DFT results

Formula  Symmetry  Case  Method  Result
tetragonal hafnia  -  -1% uniaxial strain along [001]  PET-OMat-S (machine-learned potential)  E_strained − E_unstrained 0.910 meV atom⁻¹; σ (uniaxial, tension positive) -2.691 GPa
Mg2PBr  P-6m2, hexagonal  +4.5% shear strain between [1-100] and [11-20]  HSE06@PBE  calculated lowest direct band-gap energy E_dir 1.582 eV